First-principles data

Tl2Cu(SeO3)2 [C2/m]
functional: r2SCAN+rVV10 shifted to the HSE06 gap
c-axis refractive index at 589 nm: 2.03
n(589 nm) for E ⊥ bc: 2.15
n (E ∥ b, λ = 589 nm): 2.23

monoclinic RbKCrO<sub>4</sub> [#11]
functional: r2SCAN shifted to the HSE06 gap
RI (λ = 589 nm, ⊥ ab plane): 1.85
n (E ∥ b, λ = 589 nm): 1.88
RI at 589 nm (along a): 1.88

rhombohedral Ra<sub>2</sub>LaBiO<sub>6</sub> [#148]
functional: r2SCAN shifted to the HSE06 gap
real part of the refractive index at 589 nm with the electric field perpendicular to c: 2.11
c-axis refractive index at 589 nm: 2.10

orthorhombic KMoO<sub>2</sub>(AsO<sub>4</sub>) [#62]
functional: r2SCAN shifted to the HSE06 gap
RI at 589 nm (along a): 2.05
n (E ∥ b, λ = 589 nm): 1.92
c-axis refractive index at 589 nm: 1.94

monoclinic Ca<sub>4</sub>PS<sub>2</sub>Br [#10]
functional: r2SCAN shifted to the HSE06 gap
n (E ∥ b, λ = 589 nm): 2.38
index of refraction at 589 nm for light polarized 35° from the c-axis: 2.48
real part of the refractive index at 589 nm with the electric field 17° off the a axis: 2.53

orthorhombic SrCaGe [#62]
functional: r2SCAN shifted to the HSE06 gap
RI at 589 nm (along a): 4.62
n (E ∥ b, λ = 589 nm): 3.99
c-axis refractive index at 589 nm: 4.40

monoclinic Cs<sub>3</sub>MoS<sub>3</sub> [#12]
functional: r2SCAN+rVV10 shifted to the HSE06 gap
refractive index at 589 nm for light polarized nearly perpendicular to the ab plane: 1.94
n (E ∥ b, λ = 589 nm): 2.14
real part of the refractive index at 589 nm with the electric field 6° off the a axis: 2.27

triclinic C<sub>9</sub>H<sub>5</sub>ClN<sub>2</sub>OS [#2]
functional: r2SCAN+rVV10 shifted to the HSE06 gap
real part of the refractive index at 589 nm with the electric field 39° off the a axis: 1.63
index of refraction at 32° to the b-axis for a wavelength of 589 nm: 1.91
real part of the refractive index at 589 nm with the electric field 53° off the a axis: 2.13

triclinic C<sub>7</sub>H<sub>8</sub>BrNO [#2]
functional: r2SCAN+rVV10 shifted to the HSE06 gap
real part of the refractive index at 589 nm with the electric field 31° off the a axis: 1.66
index of refraction at 589 nm for light polarized 46° from the c-axis: 1.77
index of refraction at 22° to the b-axis for a wavelength of 589 nm: 1.97

rhombohedral CaY<sub>2</sub>SnO<sub>6</sub> [#148]
functional: r2SCAN shifted to the HSE06 gap
real part of the refractive index at 589 nm with the electric field perpendicular to c: 1.92
c-axis refractive index at 589 nm: 1.88

orthorhombic LiBaClF<sub>2</sub> [#63]
functional: r2SCAN shifted to the HSE06 gap
RI at 589 nm (along a): 1.64
n (E ∥ b, λ = 589 nm): 1.64
c-axis refractive index at 589 nm: 1.62

Sr4RhNbO8 [Cmmm]
functional: r2SCAN shifted to the HSE06 gap
RI at 589 nm (along a): 2.19
n (E ∥ b, λ = 589 nm): 2.12
c-axis refractive index at 589 nm: 2.19

orthorhombic K<sub>2</sub>PtO<sub>2</sub> [#36]
functional: r2SCAN shifted to the HSE06 gap
RI at 589 nm (along a): 2.16
n (E ∥ b, λ = 589 nm): 1.97
c-axis refractive index at 589 nm: 1.95

monoclinic KTaSiO<sub>5</sub> [#15]
functional: r2SCAN shifted to the HSE06 gap
n(589 nm) nearly ⊥ bc: 1.84
n (E ∥ b, λ = 589 nm): 1.87
index of refraction at 589 nm for light polarized 4° from the c-axis: 1.96

ABW-type LiZnPO<sub>4</sub>·H<sub>2</sub>O
functional: r2SCAN shifted to the HSE06 gap
RI at 589 nm (along a): 1.55
n (E ∥ b, λ = 589 nm): 1.56
c-axis refractive index at 589 nm: 1.57

tetragonal Rb<sub>2</sub>PoBr<sub>6</sub> [#87]
functional: r2SCAN+rVV10 shifted to the HSE06 gap
real part of the refractive index at 589 nm with the electric field perpendicular to c: 2.25
c-axis refractive index at 589 nm: 2.23